DFT results

Crystal & Symmetry & System & Method & Ionization potential [eV] \\
\hline
GeRuSe & Pmn21 & (110) surface & r²SCAN+rVV10 & 5.0 \\